Computed values

When Mn2IBrCl2 (R3m) is calculated with HSE06 hybrid DFT, the calculated band-gap energy is 3.0 eV. We ran r2SCAN meta-GGA on Pd4Au4Sn (#139) and found that its calculated band-gap energy is 0.0 eV. We ran r2SCAN meta-GGA on Hf2CS (#160) and found that its calculated band-gap energy is 0.0 eV. We ran HSE06 hybrid DFT on Na3CdIn2O6 (#12) and found that its calculated band-gap energy is 0.5 eV.